Calculated properties

Formula & Symmetry & Case & Functional & Remark & Result \\
\hline
In1 Pt6 Sc1 & P4/mmm, #123 & Cd-for-In substitution (CdIn), 1-in-4 replacement & HSE06 & - & average DOS within approximately ±0.4 eV of the Fermi level 0.502 states/eV per atom \\
Ag3 Nb1 Se2 Te2 & Cmm2, #35 & neutral Nb-on-Te antisite defect (NbTe), 32-site supercell & r²SCAN & - & total magnetic moment per cell 3 μ_B; highest spin magnetic moment among all atomic sites 1.959 μ_B \\
SmCoGe & Pnma & - & PBEsol & - & theoretical bandgap energy 0.0 eV \\
Al1 Cr5 & P4/mmm, #123 & (110) surface plane, t_film = 8.1 Å & r2SCAN+rVV10 & doubtful: it includes the strain energy of another functional's geometry & surface energy per unit area 4.3 J/m^2 \\
Pd2Sn & Pnma & Ga substituting for Sn, 1 in 8 & HSE06 & - & average DOS within approximately ±0.4 eV of the Fermi level 0.255 states/eV per atom \\
ordered NaAl0.75Ga0.25PH & Cm, #8 & - & PET-MAD-S 1.6+D3(BJ) (machine-learned potential) & - & vt (polycrystal) 3.722 km s⁻¹; Debye temperature from elastic constants 477.7 K \\
Y1 Zn4 Zr1 & F-43m, #216 & neutral Zn-site vacancy (VZn), 24-atom cell, μi = μi(pure element) & r²SCAN & - & ΔEf 1.7 eV \\
PtPd5Ag4 & P4/mmm & - & PBEsol & - & polycrystalline shear modulus in the Voigt-Reuss-Hill approximation 51.74 GPa; Hill Young's modulus EH 141.0 GPa; elastic stiffness coefficient c11 271.2 GPa; elastic stiffness coefficient c12 93.44 GPa; elastic stiffness coefficient c13 149.4 GPa; elastic stiffness coefficient c33 212.4 GPa \\
Au1 Sb1 Sn4 & C2/c, #15 & (110) surface plane, t_film = 11.4 Å & HSE06 & - & average DOS within approximately ±0.2 eV of the Fermi level 0.368 states/eV per atom \\
Ge2 O6 Sn1 Zn1 & C2/c, #15 & (001) surface plane, t_film = 10.6 Å & vdW-DF-C09 & - & ionization potential (IP) 5.9 eV \\
Ge2 Mo1 Pt2 Si1 & Pmc21, #26 & (110) surface plane, t_film = 9.9 Å & mBEEF & - & theoretical bandgap energy 0.0 eV \\
GeSi6C & Amm2 & neutral Si vacancy (next to 1 C), 64-atom cell, from the pure elements & PET-OMat-S (machine-learned potential) & - & ΔEf 1.9 eV \\
TaMn2S6 & C2/m & sheet, 2 layers & rVV10 & doubtful: the k-mesh, or the interpolation on it, may be too coarse & net magnetization 0.6 Bohr magnetons per atom \\
C2 In1 Nb4 Ni1 & P-6m2, #187 & Co-for-Ni substitution (CoNi), 1-in-4 replacement & HSE06 & - & substitution energy 0.9 eV \\
Mo1 Se1 Te1 & Pnnm, #58 & - & r²SCAN & - & theoretical direct band gap 1.058 eV \\
As1 Bi1 Zr2 & P63/mmc, #194 & Pb-for-Bi substitution (PbBi), 1-in-8 replacement & PBEsol & - & average DOS within approximately ±0.4 eV of the Fermi level 0.426 states/eV per atom \\
1T-niobium diselenide & - & Sc-for-Nb substitution (ScNb), with 25% scandium & rev-vdW-DF2 & - & average DOS within approximately ±0.4 eV of the Fermi level 0.470 states/eV per atom \\
Ir1 La2 Mg4 Rh1 & Amm2, #38 & - & SCAN+rVV10 & - & average DOS within approximately ±0.4 eV of the Fermi level 0.615 states/eV per atom \\
Cu2C3S3 & P-1 & - & PBEsol+DMFT & - & largest long-lived d-shell local moment in the paramagnetic state 0.031 μ_B; largest instantaneous d-shell magnetic moment 0.463 μ_B \\
F6 K1 Mn1 V1 & P312, #149 & - & WC & - & highest spin magnetic moment among all atomic sites 4.569 μ_B \\
B1 Cl1 N2 Zr1 & I-4m2, #119 & (100) surface plane, t_film = 5.9 Å & PBEsol & - & electron affinity (EA) 4.2 eV \\
Al1 Hf1 Zr4 & Amm2, #38 & - & LAK & doubtful: it includes the strain energy of another functional's geometry & E_mix (ref. Hf5Al and Zr5Al, both P-62m) 1.477 meV atom⁻¹ \\
Ag2 B1 In1 S4 & I-4, #82 & (100) surface plane, t_film = 5.5 Å & r2SCAN+D4 & - & electron affinity (EA) 4.3 eV \\
BaPtAuBiSb & P21/m & - & SevenNet-l3i5 (machine-learned potential) & - & min. optical phonon freq. at Γ (imag. as negative) 23.37 1/cm \\
Mg1 Pd4 Sn2 Y1 & R-3m, #166 & (10-10) surface plane, t_film = 5.3 Å & r²SCAN & - & surface energy per unit area 1.1 J/m^2 \\
NaTl3Cu4Te2O12 & C2/m & - & PBE0 & not the ground state & theoretical widest band gap in the vicinity of the Fermi level 3.580 eV; theoretical E_LUMO − E_HOMO 3.580 eV; highest spin magnetic moment among all atomic sites 0.742 μ_B \\
Ag1 Al1 Co2 & P3m1, #156 & - & PET-OMat-S (machine-learned potential) & - & elastic stiffness coefficient c44 49.33 GPa; Poisson's ratio (Voigt–Reuss–Hill average) 0.342; vL (polycrystal) 5.119 km s⁻¹; vt (polycrystal) 2.507 km s⁻¹; Debye temperature from elastic constants 351.0 K \\
Cd1 Gd1 Pd1 & P-62m, #189 & - & PBEsol & - & average DOS within approximately ±0.4 eV of the Fermi level 1.017 states/eV per atom; DOS spin polarization near EF -32.04 %; highest spin magnetic moment among all atomic sites 7.031 μ_B \\
Hf3 Sb1 & P1, #1 & Bi-for-Sb substitution (BiSb), 1-in-8 replacement & r²SCAN & - & average DOS within approximately ±0.4 eV of the Fermi level 0.614 states/eV per atom \\
CaO2 & C2/c & (010) surface, 8.9 Å film & HSE06 & - & electron affinity (EA) 1.1 eV \\
Bi2 F12 Zn1 & - & two-dimensional (2D) nanosheet & LDA & - & electron affinity (EA) 8.4 eV \\
Ag1 O2 Pt1 & P2/m, #10 & - & MACE-MPA-0 (machine-learned potential) & - & volume per atom 14 A^3/atom \\